DFT results

Within r²SCAN+rVV10, CdZnSe2 (Cm) is found to have a Bader volume averaged over Cd sites of 21.6 Å^3, a Bader volume averaged over Zn sites of 14.8 Å^3 and a Bader volume averaged over Se sites of 32.2 Å^3.
CrNi4Cu (P4/mmm) was studied in r²SCAN, where its Bader volume averaged over Cr sites equals 10.3 Å^3, its Bader volume averaged over Ni sites equals 11.2 Å^3 and its Bader volume averaged over Cu sites equals 10.8 Å^3.
Zn2In2Se5 (R3m, No. 160) was studied in r²SCAN+rVV10, where its Bader volume averaged over Zn sites equals 14.8 Å^3, its Bader volume averaged over In sites equals 18.8 Å^3 and its Bader volume averaged over Se sites equals 31.7 Å^3.
FeAsP (Pmn21) was studied in r²SCAN, where its Bader volume averaged over Fe sites equals 10.1 Å^3, its Bader volume averaged over As sites equals 16.2 Å^3 and its Bader volume averaged over P sites equals 15.0 Å^3.
Within r²SCAN+U, Fe9Ti3O16 (Pnnm, No. 58) is found to have a Bader volume averaged over Fe sites of 9.8 Å^3, a Bader volume averaged over Ti sites of 6.8 Å^3 and a Bader volume averaged over O sites of 12.6 Å^3.
Cr3RuIr4 (Pmma, No. 51) was studied in r²SCAN, where its Bader volume averaged over Cr sites equals 9.4 Å^3, its Bader volume averaged over Ru sites equals 13.6 Å^3 and its Bader volume averaged over Ir sites equals 16.8 Å^3.
Within r²SCAN, LaPt2Zn9 (I4_1/amd, No. 141) is found to have a Bader volume averaged over La sites of 22.5 Å^3, a Bader volume averaged over Pt sites of 21.7 Å^3 and a Bader volume averaged over Zn sites of 14.1 Å^3.
Within r²SCAN, La2Pt4SnGe3 (P-4m2, No. 115) is found to have a Bader volume averaged over La sites of 21.3 Å^3, a Bader volume averaged over Pt sites of 23.4 Å^3, a Bader volume averaged over Sn sites of 18.5 Å^3 and a Bader volume averaged over Ge sites of 16.0 Å^3.